Q: What does DFT-PBE give for Sn$_2$Cd$_2$PbS$_5$ (I4/mmm)?
A: The average DOS within approximately ±0.4 eV of the Fermi level is 0.059 states/eV per atom.

Task: estimate the DFT-PBEsol result for a Co substitutional on Ti in Fe$_5$Ti$_3$ (Im-3m) (16.7% Co doping).
Answer: average DOS within approximately ±0.4 eV of the Fermi level 0.689 states/eV per atom, near-E$_F$ spin polarization -13.07 %, total magnetic moment per cell 15.31 μB and largest atomic spin magnetic moment 2.434 μB

Task: estimate the DFT-PBE result for a B substitutional on O in spinel Ti$_2$LiO$_4$ (Fd-3m) (12.5% B doping).
Answer: average DOS within approximately ±0.4 eV of the Fermi level 0.328 states/eV per atom

Q: What does DFT (LDA) give for a N substitutional on C in zirconium carbosulfide MAX phase (1/8 substitution)?
A: The average DOS within approximately ±0.4 eV of the Fermi level is 0.276 states/eV per atom.

Q: What does DFT-PBE give for the neutral Mo self-interstitial in dimolybdenum nitride (Mo$_2$N) (P6$_3$/mmc) (calculated in a cell of 24 atoms)?
A: The average DOS within approximately ±0.4 eV of the Fermi level is 0.597 states/eV per atom.

Task: estimate the DFT-PBE result for a Ga substitutional on Si (site 2 of 3) in ordered Ge$_{1.5}$Si$_{1.5}$C (P3m1) (1/12 substitution).
Answer: average DOS within approximately ±0.4 eV of the Fermi level 0.197 states/eV per atom

Q: What does PBE+D3(BJ) give for WTaS$_2$Se$_2$ (P-6m2) (remark: doubtful)?
A: The average DOS within approximately ±0.4 eV of the Fermi level is 0.384 states/eV per atom.

Task: estimate the DFT-PBEsol result for a Sn substitutional on Al (next to 9 Al and 3 Cu) in Al$_3$Cu (C2/m) (1/27 substitution).
Answer: average DOS within approximately ±0.4 eV of the Fermi level 0.351 states/eV per atom

Q: What does DFT-r2SCAN give for Ru$_3$WO$_8$ (Pmmm)?
A: The average DOS within approximately ±0.4 eV of the Fermi level is 0.659 states/eV per atom.

Q: What does DFT-PBEsol give for Sn substituting for Ti (next to 2 C and 1 N) in Ti4CN (Cmmm) (1 in 16)?
A: The average DOS within approximately ±0.4 eV of the Fermi level is 0.586 states/eV per atom.

Q: What does DFT-PBE give for a Co substitutional on Ni in NiPtSi$_2$ (Pmn2$_1$) (1/8 substitution)?
A: The average DOS within approximately ±0.4 eV of the Fermi level is 0.292 states/eV per atom.

Task: estimate the DFT-PBEsol result for a neutral vacant Cr site (site 2 of 3) in monoclinic Cr$_5$Te$_8$ (calculated in a cell of 26 atoms).
Answer: average DOS within approximately ±0.4 eV of the Fermi level 0.482 states/eV per atom, near-E$_F$ spin polarization 48.62 %, total magnetic moment per cell 23.12 μB and largest atomic spin magnetic moment 2.829 μB

Task: estimate the TPSS result for ordered Al$_{0.5}$In$_{0.5}$ (P4/mmm) (remark: doubtful).
Answer: average DOS within approximately ±0.4 eV of the Fermi level 0.431 states/eV per atom

Q: What does r2SCAN+rVV10 give for Sn$_2$Si$_4$C$_3$Ge$_3$ (Pmm2)?
A: The average DOS within approximately ±0.4 eV of the Fermi level is 0.046 states/eV per atom.

Task: estimate the DFT (LDA) result for V$_4$MoSi$_3$ (I4/mcm).
Answer: average DOS within approximately ±0.4 eV of the Fermi level 0.707 states/eV per atom

Task: estimate the DFT-PBEsol result for a Sb substitutional on Se (site 2 of 4) in ordered TaMo$_{0.5}$W$_{0.5}$Se$_4$ (Imm2) (6.25% Sb doping).
Answer: average DOS within approximately ±0.4 eV of the Fermi level 0.343 states/eV per atom